crystal; symmetry; system; functional; remark; result
Ge3Si; P3m1; -1.5% axial strain along [0001] at fixed cross-section; LDA; -; "total energy per atom referenced to zero strain 2.927 meV/atom; tension-positive uniaxial stress -2.991 GPa"
rutile SnO2; -; biaxially strained by +3% in the (001) plane, cell otherwise fixed; PBE; doubtful; total energy per atom referenced to zero strain 21.00 meV/atom
tantalum sulfide (TaS2); -; two-dimensional crystal, ε_biax = +4% in plane; r2SCAN; doubtful; total energy per atom referenced to zero strain 36.32 meV/atom
Hg2Zn2SeSTe2; P3m1; under uniaxial strain of -1.5% in the [0001] direction; CHGNet 0.3.0 (machine-learned potential); -; "total energy per atom referenced to zero strain 0.670 meV/atom; tension-positive uniaxial stress -0.504 GPa"
nevskite (BiSe); P-3m1; -3% biaxial strain in the (0001) plane; GFN1-xTB (tight binding); -; "total energy per atom referenced to zero strain 11.30 meV/atom; average in-plane normal stress (+ tensile, − compressive) -2.292 GPa"
Sn4S7Se; Cm; +3% equibiaxial strain in (100); SevenNet-l3i5+D3(BJ) (machine-learned potential); -; "total energy per atom referenced to zero strain 15.71 meV/atom; average in-plane normal stress (+ tensile, − compressive) 3.402 GPa"
indium aluminum antimonide (InAl2Sb3); P3m1; under uniaxial strain of +1% in the [1-100] direction; PBE; -; "total energy per atom referenced to zero strain 0.667 meV/atom; tension-positive uniaxial stress 0.667 GPa"
NbWCo4 intermetallic; P-6m2; +3.6% shear deformation between [0001] and [1-100]; SevenNet-l3i5 (machine-learned potential); -; "total energy per atom referenced to zero strain 2.864 meV/atom; τ 2.081 GPa"
CaZn4Cu intermetallic; Cmmm; -0.75% equibiaxial strain in (001); PET-MAD-S 1.6 (machine-learned potential); -; "total energy per atom referenced to zero strain 0.787 meV/atom; average in-plane normal stress (+ tensile, − compressive) -1.043 GPa"
Zn2SSe; P3m1; biaxially strained by +2% in the (0001) plane, cell otherwise fixed; PBE; -; "total energy per atom referenced to zero strain 6.961 meV/atom; average in-plane normal stress (+ tensile, − compressive) 2.773 GPa"
Ca4ZnO5; I4/mmm; -0.8% uniaxial strain along [001]; PBE; -; "total energy per atom referenced to zero strain 0.530 meV/atom; tension-positive uniaxial stress -1.450 GPa"
In4Sb3I3; P2/m; biaxially strained by -2.25% in the (001) plane, cell otherwise fixed; PET-MAD-S 1.6 (machine-learned potential); -; "total energy per atom referenced to zero strain 5.899 meV/atom; average in-plane normal stress (+ tensile, − compressive) -1.260 GPa"
cadmium mercury zinc sulfide (CdHg2ZnS4); Amm2; +3% equibiaxial strain in (100); Stillinger-Weber (force field); -; "total energy per atom referenced to zero strain 15.75 meV/atom; average in-plane normal stress (+ tensile, − compressive) 3.482 GPa"
AlGaAsP; Pmm2; -2.4% equibiaxial strain in (010); GFN1-xTB (tight binding); -; "total energy per atom referenced to zero strain 10.49 meV/atom; average in-plane normal stress (+ tensile, − compressive) -3.200 GPa"
magnesium zinc oxide (MgZnO2); P4/mmm; under uniaxial strain of -1.5% in the [110] direction; PET-OMat-S (machine-learned potential); -; "total energy per atom referenced to zero strain 1.194 meV/atom; tension-positive uniaxial stress -2.606 GPa"
magnesium zinc oxide (MgZn4O5); I-4; -2% equibiaxial strain in (001); rigid-ion Morse (force field); -; "total energy per atom referenced to zero strain 2.515 meV/atom; average in-plane normal stress (+ tensile, − compressive) -1.800 GPa"